We ran r2SCAN+rVV10+SOC on intermetallic Nb6FeBi2 in P-62m, #189 (-1.5% (11-20) biaxial strain) and found that its DOS within ~0.2 eV of EF is 0.702 states/eV per atom.